| Formula | System | Theory | Remark | Transition-state energy (relative to the separated reactants) [eV] | Activation barrier (from the adsorbed state) [eV] | Shift of the transition-state energy by the inhibitor (inhibited less uninhibited surface, each at its best site) [eV] | Reaction energy (from the separated reactants to the adsorbed products) [eV] | Reaction energy (from the separated reactants to the separated products) [eV] |
|---|---|---|---|---|---|---|---|---|
| a-SiO2 (4.1 OH/nm²) | reaction O-H* + MoCl5 → O-MoCl4* + HCl at a full inhibitor layer of (tert-butyl)(dimethylamino)dimethylsilane (bound by SiMe2(tBu)(NMe2) + H* → SiC6H15* + C2H7N; 2.1 per nm²), 1.45 nm² surface unit cell | rev-vdW-DF2//r²SCAN+rVV10 | not checked against measurements; one patch of a glass that a learned potential made; the slab has a lower form | 0.84 | 1.50 | 1.15 | 0.56 | 0.13 |